Simulation summary

| Compound | Case | Functional | Remark | ⁶⁷Zn quadrupole coupling constant (C_Q) [MHz] |
|---|---|---|---|---|
| amorphous In-Zn oxide (In:Zn = 1:3) | Zn atom (bonded to 4 O at 1.92 to 1.99 Å) (the lower in coupling of 2 such), defect-free, quenched sample 6 | r2SCAN with semicore states | such values missed their lab check; a learned potential made the glass; the sign means little, as η is near 1 | -9.8 |